DFT results

orthorhombic thallium yttrium oxide TlYO3 [Ibca] / G0W0 with spin-orbit coupling / theoretical band gap 2.20 eV
Ba(BrO3)2 [C2/c] / r2SCAN / net magnetic moment 0.00 μB per atom
tetragonal nickel manganese nitride NiMn3N4 [I4/mmm] / r2SCAN / volume 9.0 Å³ per atom
tetragonal thallium copper sulfide TlCuS [P4/nmm] / r2SCAN / shear modulus 10 GPa / Young's modulus 27 GPa
monoclinic titanium vanadium oxide TiV5O8 [Cm] / r2SCAN+U (remark: the magnetic order is undecided) / net magnetic moment 0.07 μB per atom
Bi3Cu9Cd3SnS13 [R3], temperature: 300 / r2SCAN / lattice thermal conductivity along c at 300 K by the Boltzmann equation in r2SCAN 0.83 W/(m K)
rhombohedral cesium potassium silver phosphide CsK2Ag3P2 [R-3m] / HSE06 / theoretical least direct gap 1.61 eV / theoretical band gap with spin-orbit coupling 1.58 eV
monoclinic LaMgSiN3 [Cc] / HSE06 / formation energy -1.25 eV per atom
cubic Nb7Bi intermetallic [Im-3m], (211)-oriented surface / r2SCAN / surface energy 2.06 J/m²
monoclinic RbNa2LiSc4Si8O24 [C2/m], temperature: 300 / Boltzmann equation in PET-MAD, on a structure that the potential relaxed and DFT didn't / share of the lattice thermal conductivity that is tunnelling between modes at 300 K by the Boltzmann equation in a learned potential 32.10 % / share of the heat-carrying phonons' scattering that is by four-phonon collisions at 300 K by the Boltzmann equation in a learned potential 8.6 % / free path beyond which half of the heat is carried at 300 K by the Boltzmann equation in a learned potential 3.6 nm / lattice thermal conductivity along a at 300 K by the Boltzmann equation in a learned potential 1.61 W/(m K) / lattice thermal conductivity along b at 300 K by the Boltzmann equation in a learned potential 2.20 W/(m K) / lattice thermal conductivity along c at 300 K by the Boltzmann equation in a learned potential 3.61 W/(m K)
9R-silicon / PBEsol, quasi-harmonic to first order / mean linear thermal expansion at 300 K by PBEsol 2.4 10⁻⁶/K / mean linear thermal expansion from 300 to 1000 K by PBEsol 3.5 10⁻⁶/K / mean Grüneisen parameter at 300 K by PBEsol 0.40 / thermal pressure coefficient at 300 K by PBEsol 0.66 MPa/K / thermal expansion along a at 300 K by PBEsol 2.3 10⁻⁶/K / thermal expansion along b at 300 K by PBEsol 2.3 10⁻⁶/K [measured: Si (Fd-3m): Grüneisen parameter 0.44 (single crystal, 300 K); Si (diamond structure, Fd-3m): linear thermal expansion coefficient 2.6 10⁻⁶/K (298 K); Si (phase not stated): linear thermal expansion coefficient 2.6 10⁻⁶/K (thermally oxidized Si substrate)]
triclinic cesium cadmium telluride Cs6Cd6Te11 [P1] / r2SCAN+rVV10 / formation energy -0.86 eV per atom
orthorhombic VBrF2 [Cmcm] / a learned potential, on a structure that the potential relaxed and DFT didn't / volume by a learned potential, on a structure that it relaxed and DFT didn't 17.97 Å³ per atom / formation energy by a learned potential, on a structure that it relaxed and DFT didn't -2.422 eV per atom / energy above rivals by a learned potential, on a structure that it relaxed and DFT didn't 43 meV per atom
triclinic tantalum vanadium oxide Ta2V4O9 [P-1] / r2SCAN+U with independent particles and r2SCAN+U's gap / spread of the onset of absorption between polarisations 0.30 eV / electronic permittivity by independent particles 7.08 / absorption coefficient at 589 nm 22.93 per μm / limiting solar efficiency of a film 50 nm thick 17.4 %
monoclinic ordered Ga0.5Al0.5P [Cm] / r2SCAN / bulk modulus 76 GPa
rutile SnO2 [P42/mnm], temperature: 300 / Boltzmann equation in the hybrid HSE06 / mean lattice thermal conductivity at 300 K by the Boltzmann equation in HSE06 46.83 W/(m K) / lattice thermal conductivity in its worst direction at 300 K by the Boltzmann equation in HSE06 39.68 W/(m K) / ratio of the best direction's lattice thermal conductivity to the worst's at 300 K by the Boltzmann equation in HSE06 1.54 / mean width of the phonons, as a share of their frequency, at 300 K by the Boltzmann equation in HSE06 0.69 % / share of the lattice thermal conductivity that is tunnelling between modes at 300 K by the Boltzmann equation in HSE06 0.36 % [measured: thermal conductivity 0.302 W/(cm K) (ceramic, 310.5 K, 98 wt% SnO2, bulk density 6.56 g/cm3)]
cubic K2TaSbO6 [P23] / r2SCAN / lattice thermal conductivity in its best direction at 300 K by the Boltzmann equation in r2SCAN 1.38 W/(m K)
tetragonal BeCdSi2P4 [I-4] / HSE06 / theoretical least direct gap 2.07 eV / density 3.32 g/cm³ / energy above competing phases 51 meV/atom
tetragonal cobalt thiogallate [I-4] / r2SCAN / formation energy -0.74 eV per atom
monoclinic lithium magnesium niobium oxide Li2MgNb4O8 [P2/m] / DD-r2SCANH with spin-orbit coupling / theoretical band gap 2.36 eV
Tl2Ba2Mg11Sb2F34 [P-1], temperature: 300 / Boltzmann equation in PBEsol / mean lattice thermal conductivity at 300 K by the Boltzmann equation in PBEsol 1.14 W/(m K) / lattice thermal conductivity in its worst direction at 300 K by the Boltzmann equation in PBEsol 1.01 W/(m K) / ratio of the best direction's lattice thermal conductivity to the worst's at 300 K by the Boltzmann equation in PBEsol 1.24 / mean width of the phonons, as a share of their frequency, at 300 K by the Boltzmann equation in PBEsol 5.27 % / share of the lattice thermal conductivity that is tunnelling between modes at 300 K by the Boltzmann equation in PBEsol 64.24 %
LaHfO2N [Pnma] / r2SCAN / net magnetic moment 0.00 μB per atom
rhombohedral copper indium oxide [R-3m], temperature: 300 / Boltzmann equation in PET-MAD, on a structure that the potential relaxed and DFT didn't / share of the lattice thermal conductivity that is tunnelling between modes at 300 K by the Boltzmann equation in a learned potential 0.64 % / share of the heat-carrying phonons' scattering that is by four-phonon collisions at 300 K by the Boltzmann equation in a learned potential 8.4 % / free path beyond which half of the heat is carried at 300 K by the Boltzmann equation in a learned potential 66.0 nm / lattice thermal conductivity along a at 300 K by the Boltzmann equation in a learned potential 14.60 W/(m K) / lattice thermal conductivity along b at 300 K by the Boltzmann equation in a learned potential 14.60 W/(m K) / lattice thermal conductivity along c at 300 K by the Boltzmann equation in a learned potential 24.61 W/(m K)
LiCaFeAs2 [Cccm] / r2SCAN / formation energy -0.76 eV per atom